## W2MoS9 (Cmmm, No. 65)
r2SCAN results
longest center-to-vertex distance in the Mo coordination polyhedron: 2.348 Å

## ordered MoSe0.25Te1.75 (Pm, No. 6), +1.5% biaxial strain in the (001) plane
rev-vdW-DF2 results
longest center-to-vertex distance in the Mo coordination polyhedron: 2.755 Å
strain perpendicular to the (001) plane: -0.778 %

## NbW2Mo3 (C2/m), -0.8% biaxial strain in the (001) plane
LDA results
longest center-to-vertex distance in the Mo coordination polyhedron: 2.734 Å
strain perpendicular to the (001) plane: 0.646 %

## WMo7Ir5Pt3 (Pm), +2% uniaxial strain along [001]
PBEsol results
longest center-to-vertex distance in the Mo coordination polyhedron: 2.856 Å
strain averaged over the two transverse directions: -0.499 %

## MoO3, sheet, +2% biaxial strain in its plane
PBEsol results
remark: doubtful
longest center-to-vertex distance in the Mo coordination polyhedron: 2.196 Å

## WMoIrCoCu4 (Amm2, No. 38), +1% biaxial strain in the (001) plane
r2SCAN results
longest center-to-vertex distance in the Mo coordination polyhedron: 2.737 Å
strain perpendicular to the (001) plane: -1.155 %

## ordered W0.5Mo0.5 (Cmme, No. 67)
r2SCAN results
longest center-to-vertex distance in the Mo coordination polyhedron: 2.741 Å

## ordered W0.75Mo0.25Se2 (Pmm2, No. 25), +1% biaxial strain in the (010) plane
PBE+D3(BJ) results
longest center-to-vertex distance in the Mo coordination polyhedron: 2.538 Å
strain perpendicular to the (010) plane: -0.384 %